amorphous HfO2 with 6.7×10¹⁴ OH/cm², reaction O-H* + Si3H8 → O-SiH2(SiH3)* + SiH4, 1.19 nm² slab cell, gas phase at 10 Pa by transition-state theory on HSE06-D3(BJ)//r2SCAN+rVV10 (remark: r2SCAN+rVV10 missed its lab check on sticking probabilities; one patch of a glass that a learned potential made; with estimated vibrations) => log10 of the rate constant of the reaction from the adsorbed state in s⁻¹ (250 °C) 1.0
amorphous Al2O3 with 7.2×10¹⁴ OH/cm², reaction O-[C4H12NSi]* + MoCl5 → O-MoCl4* + [C4H12NSi]Cl at a full inhibitor layer of bis(dimethylamino)dimethylsilane (bound by SiMe2(NMe2)2 + H* → SiC4H12N* + C2H7N; 1.8 per nm²), 1.11 nm² slab cell, gas phase at 10 Pa by transition-state theory on optB88-vdW//r2SCAN+rVV10 (remark: not checked against measurements; an unconfirmed saddle; one patch of a glass that a learned potential made; other bonds change too; the slab has a lower form; with estimated vibrations) => log10 of the net rate per site in s⁻¹, ignoring competing reactions (250 °C) -4.2, log10 of the net rate per site in s⁻¹, ignoring competing reactions (400 °C) -3.5, log10 of the net rate per site in s⁻¹, ignoring competing reactions (550 °C) -3.1
amorphous SiO2 with 4.1×10¹⁴ OH/cm², bis(1-dimethylamino-2-propoxo)nickel adsorbed on a full inhibitor layer of (dimethylamino)trimethylsilane (bound by SiMe3(NMe2) + H* → SiC3H9* + C2H7N; 2.8 per nm²), supercell area of 1.45 nm² by optB88-vdW//r2SCAN+rVV10 (remark: not checked against measurements; crowded by its periodic images; one patch of a glass that a learned potential made; the slab has a lower form) => molecular adsorption energy (negative if bound) -0.89 eV
clean (0001) surface of ruthenium, reaction HfCp(NMe2)3 → C11H22HfN3* + H* (by C-H scission; HfCp(NMe2)3 = (cyclopentadienyl)tris(dimethylamido)hafnium) at a full inhibitor layer of 1-octanethiol (bound by OctSH → C8H17S* + ½ H2; 5.7 per nm²), less one molecule per cell,, 1.57 nm² slab cell, gas phase at 10 Pa by transition-state theory on rev-vdW-DF2//r2SCAN+rVV10 (remark: not checked against measurements; from a constrained structure, not a true saddle; the final products' energy is unknown; the inhibitors move aside, over an unknown barrier; the reference layer relaxed to a lower form; with estimated vibrations) => log10 of the net rate per site in s⁻¹, ignoring competing reactions (150 °C) -49.0, log10 of the net rate per site in s⁻¹, ignoring competing reactions (250 °C) -41.0, log10 of the net rate per site in s⁻¹, ignoring competing reactions (350 °C) -35.5